DFT results

With r2SCAN-L, we obtain for GaInN₂ in P3m1, No. 156 (-2% uniaxial strain parallel to [0001]) a cell volume per atom of 13 Å³ per atom. With vdW-DF3-opt1, we obtain for SnGeIn2S5 in R3m a density of electronic states g(E) within roughly 0.2 eV on either side of the Fermi level of 0.211 states/eV per atom.